crystal & case & method & remark & log10 of the rate constant of molecular desorption in s⁻¹ (150 °C) \\
\hline
amorphous SiO2 with 4.1 OH per nm² & tricarbonyl(trimethylenemethane)ruthenium adsorbed on a full inhibitor layer of (dimethylamino)trimethylsilane (bound by SiMe3(NMe2) + H* → SiC3H9* + C2H7N; 2.8 per nm²), less one molecule per cell,, 1.45 nm² cell & transition-state theory on rev-vdW-DF2//r2SCAN+rVV10 & not checked against measurements; one patch of a glass that a learned potential made; the slab has a lower form; with estimated vibrations & 12.6 \\